Computed values

HSE gives the O→Si⁴⁺→O hopping pathway for O in a-SiO2 (structure E, site 38, θ(Si-O-Si) = 123°, 116°) a formation energy referenced to the atom in crystalline Si of 3.99 eV and a reaction energy ΔE for the diffusion step of 0.445 eV. CCSD(T) at the basis limit predicts that the insertion of B(OH) into H3Si-SiH2OH has an E(TS) − E(separated reactants) for insertion of 32.13 kJ mol⁻¹, a net energy change from reactants to products of -181.23 kJ mol⁻¹ and a singlet-triplet energy gap ΔEST of the attacker of 299.75 kJ mol⁻¹. LDA (Quantum ESPRESSO, on a learned potential's structure) predicts that a Σ11(113) GB in Ir with two H interstitials (sites 1 and 2), substitutional O at the open site and substitutional Si at the compressed site in a 2× supercell has a segregation energy normalised per defect of -0.528 eV and a grain boundary energy of -0.742 J/m2. PET-MAD (a learned potential) predicts that a (10-14) grain boundary in Ru with interstitial F at site 1 and substitutional F at the tight site has a segregation energy normalised per defect of -1.87 eV, a grain boundary energy of -0.606 J/m2 and an excess volume of 0.930 Å. BEEF-vdW (VASP) gives atomic oxygen on the Zr(0001) surface following a 30 L O2 exposure at 400 K a differential O adsorption energy at the final coverage of -4.60 eV and an integral adsorption energy per O atom of -5.39 eV. HSE06 (our DFT code, unrelaxed) gives the As-doped a-Ti0.50(Si,Ge)0.50/Si0.5Ge0.5 contact (sample 9, dopant on Ge site 3 in plane 5, with 3 Ge and 1 Si neighbors) a dopant segregation energy referenced to the bulk of -0.173 eV and a change in electron Schottky barrier height of -0.940 eV. r2SCAN (VASP, relaxed, force limit: 0.01, spin orbit: False) predicts that In for Si in plane 4 (site 1, with 2 Ge and 2 Si as neighbours) at a contact of amorphous Ti0.50(Si,Ge)0.50 on Si0.5Ge0.5, wide sample 7 has a dopant segregation energy referenced to the bulk of -0.315 eV, a change in electron Schottky barrier height of 0.271 eV and a dopant-induced volume change of 7.86 Å3. PET-MAD (a learned potential) predicts that the lead atom migrating via Si⁰–Sn–O, where tin replaces Si³⁺, in model A of the Si(001)–SiO2 interface (entry no. 1, Si–Si distance 2.39 Å, Si–O–Si angle 118°) has a formation energy referenced to the atom in crystalline Si of 2.83 eV and a reaction energy ΔE for the diffusion step of -3.31 eV. PET-MAD (a learned potential) gives B migration along the Si²⁺–Si²⁺–CH2 path (CH2 replacing O) at the Si(110)/SiO2 interface under -4.0% strain (model A, entry 42, Si–Si distance 2.34 Å, Si–O–Si angle 145°) a reaction energy ΔE for the diffusion step of 0.594 eV and a migration energy barrier of 1.08 eV. the mean of r2SCAN and BEEF-vdW gives oxygen on a monolayer of Mo on Tc(0001) an O adsorption energy at 1/4 ML coverage of -4.37 eV, a perpendicular stretch frequency ν⊥ of O adatoms at 1/4 ML of 523 1/cm and an energy change ΔE for reversing the order of the top two layers beneath an oxygen adlayer of 0.25 eV/atom. PET-MAD (a learned potential) predicts that oxygen on a monolayer of Al on Os(0001) has an O adsorption energy at 1/4 ML coverage of -5.33 eV, a ΔE_ads(O, 1/4 → 1/2 ML) of -5.41 eV, a differential O chemisorption energy (1/2 → 1 ML) of -6.16 eV and a perpendicular stretch frequency ν⊥ of O adatoms at 1/4 ML of 484 1/cm. r2SCAN (VASP, relaxed) predicts that Si0.5Ge0.5 contacted by amorphous Ti0.50(Si,Ge)0.50 (wide sample 6) with the Si atom at site 3 of plane 2 (first neighbours: 2 Ge, 2 Si) replaced by Sb has a dopant segregation energy referenced to the bulk of -0.841 eV, a change in electron Schottky barrier height of -0.192 eV and a dopant-induced volume change of 10.0 Å3. a tunnelling model on r2SCAN (our DFT code, unrelaxed) gives the B-on-Si defect in atomic layer 3 (site 1, next to 4 Si atoms) of the Si/amorphous Ti0.50Si0.50 junction, sample 25 a log10 of the specific contact resistivity in Ω·cm² of -9.22. r2SCAN (VASP) gives the O-covered Ru–Rh–Ru(0001) surface an O adsorption energy at 1/4 ML coverage of -3.21 eV and a Δφ(θ = 1/4 ML) of 0.25 eV. HSE predicts that C migration along the NH–Si⁴⁺–O path (NH replacing O) at the Si(001)/SiO2 interface (model A, around site 28, Si–O–Si angles of 148° and 148°) has a reaction energy ΔE for the diffusion step of 0.945 eV and a migration energy barrier of 2.77 eV. r2SCAN (VASP, relaxed) gives the Ga-on-Si defect in atomic layer 4 (site 4, next to 4 Si atoms) of the Si/amorphous Ti0.33Si0.67 junction, sample 2 a dopant segregation energy referenced to the bulk of -0.436 eV, a change in electron Schottky barrier height of 0.689 eV and a dopant-induced volume change of -1.47 Å3.